Calculated properties

PBEsol on HSE06 geometries gives Ta in an interstitial position in monoclinic HfO2 (charge -2, spin 1/2, about C1 symmetry, nucleus: Hf with 7 O at 2.03 to 2.24 Å, 5.23 Å from the atom with the most spin) (remark: hardly checked against measurements for such a metal; this charge is never the stable one; the orbital term is left out, and may be large; the isotropic part lacks core polarization) a Hf-177 isotropic HFCC of 24.5 MHz and a ¹⁷⁷Hf dipolar HFC A_dip (A∥ = A_iso + 2A_dip) of 1.64 MHz.